DFT results

We ran DD-RSH-CAM on a substitutional indium impurity at the carbon site in 3C-SiC and found that its distance from the In atom to its nearest neighbour, Si (charge +5) is 2.47 Å, its displacement of the In atom from the lattice site (charge +5) is 0.13 Å, its distance from the In atom to its nearest neighbour, Si (charge +4) is 2.40 Å, its displacement of the In atom from the lattice site (charge +4) is 0.16 Å, its distance from the In atom to its nearest neighbour, Si (charge +3) is 2.36 Å and its displacement of the In atom from the lattice site (charge +3) is 0.15 Å.